Calculated properties

crystal & space group & theory & result \\
\hline
rhombohedral LaNi2Au3Sb4 & No. 166 & r2SCAN+rVV10 & energy of formation -0.32 eV/atom \\
triclinic SrTiO2(TeO3) & No. 2 & r2SCAN & volume 14.5 Å³/atom \\
triclinic SrTaSO7 & No. 1 & r2SCAN & energy of formation -2.49 eV/atom \\
Al3TiO6 & P1 & r2SCAN+U & bulk modulus 237 GPa \\